crystal	space group	method	result	experimental value
cubic Ba(BF₄)₂	Fm3̄m, No. 225	r²SCAN	calculated band-gap energy 8.62 eV	-
trigonal KSr₂SbI₂	P3̄m1, No. 164	r²SCAN	formation enthalpy -1.62 eV per atom	-
RbAs	P3121	HSEsol	formation enthalpy -0.43 eV per atom	-
trigonal LiMo₃Se₃	P3̄, No. 147	r²SCAN	formation enthalpy -0.70 eV per atom	-
AgBiPd2O6	Cmmm	r²SCAN+rVV10	ρ 8.30 g/cm^3; cohesion energy 3.81 eV per atom; D(EF) 0.322 per eV per atom	-
rhombohedral Cr₂NiSb₃	R32, No. 155	r²SCAN	formation enthalpy -0.13 eV per atom	-
γ-LiFeO₂	-	r²SCAN+U	ρ 4.40 g/cm^3; energy relative to the most stable decomposition products -66 meV/atom	LiFeO2 (cubic, Fm-3m): density = 4.368 g/cm³ (single crystal)
triclinic La₂Al₃SiH₂	P1, No. 1	r²SCAN	volume per atom 18.2 A^3/atom	-
CsRb3O2	P-4m2	HSE06	calculated smallest direct gap 2.81 eV	-
orthorhombic BiSeBr	Pnma, No. 62	r²SCAN+D4	volume per atom 30.3 A^3/atom	-
monoclinic Fe₃(PO₄)₂	P2₁/c, No. 14	r²SCAN+U	ρ 3.42 g/cm^3; energy relative to the most stable decomposition products 38 meV/atom	Fe3(PO4)2 (sarcopside, P21/c): density = 3.94 g/cm³ (calculated from X-ray cell)
monoclinic ordered Mg₀.₈Hg₀.₂S	C2/m, No. 12	r²SCAN+rVV10	total magnetic moment per atom 0.00 Bohr magnetons per atom	-
tetragonal Zr₃P	I4̄, No. 82	r²SCAN	total magnetic moment per atom 0.00 Bohr magnetons per atom	-
Na2NiGaO4	P-1	r²SCAN+U	largest atomic magnetic moment 1.01 μB; μ_0M_s 0.00 T; energy by which FM order is favored over the best competing order -3 meV per magnetic atom	-
tetragonal LaOsB	P4/nmm, No. 129	GGA-PBE	ρ 8.75 g/cm^3; energy relative to the most stable decomposition products 121 meV/atom; cohesion energy 6.55 eV per atom; D(EF) 1.06 per eV per atom	-
TaNi	Pm-3m	r²SCAN	total magnetic moment per atom 0.40 Bohr magnetons per atom	-